crystal  symmetry  case  theory  result
MgCdS2  P3m1  at the lattice parameters of MgZnS2  PBEsol  avg. NN distance rNN 2.366 Å; average of the 4 shortest interatomic distances from the Cd site 2.425 Å
CsK5P2  P3m1  at the lattice parameters of RbK5P2  PBEsol  avg. NN distance rNN 3.279 Å; average of the 11 shortest interatomic distances from the Cs site 3.642 Å
SnGePb4  Cm  under uniaxial strain of -3% in the [010] direction, other dimensions fixed  r2SCAN  avg. NN distance rNN 2.760 Å; shortest Sn–neighbor distance in the first coordination shell 2.638 Å; d_max from Sn to its first coordination shell 2.905 Å
Fe3Cu4  R3  at the lattice parameters of Fe3Ni4  r2SCAN  avg. NN distance rNN 2.464 Å; average of the 12 shortest interatomic distances from the Cu site 2.508 Å
HfAu4Zn  F-43m  at the lattice parameters of HfCu4Zn  PBEsol  avg. NN distance rNN 2.548 Å; average of the 6 shortest interatomic distances from the Au site 2.411 Å
Ti3PtSi4  Pm  under uniaxial strain of +1.5% in the [001] direction, other dimensions fixed  r2SCAN  avg. NN distance rNN 2.470 Å; shortest Si–neighbor distance in the first coordination shell 2.427 Å; d_max from Si to its first coordination shell 2.911 Å
alpha-WP2  -  +1.12% shear deformation between [010] and [100]  r2SCAN  avg. NN distance rNN 2.380 Å; shortest P–neighbor distance in the first coordination shell 2.183 Å; d_max from P to its first coordination shell 2.759 Å
Mo5Al2C2N  R-3m  at the lattice parameters of Ti5Al2C2N  r2SCAN  avg. NN distance rNN 2.251 Å; d_avg (Mo site to first-shell neighbours) 2.139 Å
Ga4PBi3  P-43m  on the lattice of Ga4AsBi3  r2SCAN  avg. NN distance rNN 2.581 Å; average of the 4 shortest interatomic distances from the P site 2.481 Å
altaite (PbTe)  -  +3.6% shear deformation between [110] and [001]  HSE06  avg. NN distance rNN 3.259 Å; shortest Pb–neighbor distance in the first coordination shell 3.259 Å; d_max from Pb to its first coordination shell 3.259 Å
CdLaAu2Zn2  C2/m  at the lattice parameters of MgLaAu2Zn2  r2SCAN  avg. NN distance rNN 2.760 Å; average of the 12 shortest interatomic distances from the Cd site 2.969 Å
Ta7Li6  R-3m  at the lattice parameters of Ta7Cu6  r2SCAN  avg. NN distance rNN 2.503 Å; average of the 12 shortest interatomic distances from the Li site 2.717 Å